Calculated properties

formula & system & functional & remark & result \\
\hline
hydroxylated (101) surface of α-cristobalite SiO$_{2}$, 4.9 OH nm⁻², all single silanols & reaction O-MoCl4* + N2H4 → O-MoCl3(NHNH2)* + HCl (co-reactant's ligand exchange; following O-H* + MoCl5 → O-MoCl4* + HCl; the grafted Mo is bonded to one O of the surface), periodic surface cell, 1.63 nm² & HSE06-D3(BJ)//r²SCAN+rVV10 & not checked against measurements & ΔE$_{ads}$ before reaction (negative if bound) -1.67 eV; E(separated products) − E(separated reactants) -0.66 eV; reaction energy from separated reactants to separated products, best site found -0.80 eV; pre-desorption reaction energy, from separated reactants to adsorbed products -0.86 eV; energy of desorption of the gaseous product 0.20 eV \\
dication [Hf(NO$_{3}$)(OH)(H$_{2}$O)$_{5}$]²⁺ in water & dodecahedral, singlet, ligand bound by 2 O; ligand, in any protonation state: nitrate & B3LYP-D4/C-PCM with no outer waters & - & length of the O–H bond to the most positive H atom 0.972 Å; zero-point vibrational energy (ZPVE) 403.2 kJ mol⁻¹; CN of Hf 8 \\
reaction RhO(MeCp)* → Rh(MeCp)* + O* on Rh(211) & - & r²SCAN+rVV10//rev-vdW-DF2 & this method puts whole depositions too far uphill; the slab's lower magnetic state isn't used & ΔE$_{r}$ (each adsorbed species calculated separately) -0.45 eV \\
product complex of the gas-phase silylation ScCp2Cl + SiH4 → Sc(SiH3)Cp2 + HCl & singlet spin state & r²SCAN-D4//ωB97X-D3(BJ) & not checked against measurements & ΔH(298 K) relative to separated reactants 154.1 kJ mol⁻¹ \\
underdense amorphous InGaZnO$_{4}$ of density 5.24 g/cm³ & O atom (bonded to 2 Ga and 1 Zn at 1.82 to 2.14 Å), non-defective cell, melt-quench realization 3 & HSE06 on r²SCAN geometries & such values missed their lab check; a learned potential made the glass & C_Q(¹⁷O) -5.96 MHz \\
the reaction SiCl* + H* → HCl* + Si* on Si-terminated CoSi2(111) & - & rev-vdW-DF2 & not checked against measurements & ΔE$_{r}$ (each adsorbed species calculated separately) 1.33 eV \\
decomposition of surface-bound CCCHCHCHCHCHO to surface-bound CCCHCHCHCHCO and hydrogen adatom on Cu(111) & - & RPBE//rev-vdW-DF2 & - & activation energy from the adsorbed reactant 1.15 eV \\
diamond cubic silicon & carbon–platinum complex (C$_\text{Si}$–Pt$_\text{Si}$), charge -1, spin 1/2, about Cs symmetry, nucleus: Si with 1 Pt at 2.34 Å and 3 Si at 2.36 to 2.41 Å, 2.34 Å from the atom with the most spin, mean of 2 alike & r²SCAN on HSE06 geometries & - & Voronoi atomic spin population ρ 0.046 electrons \\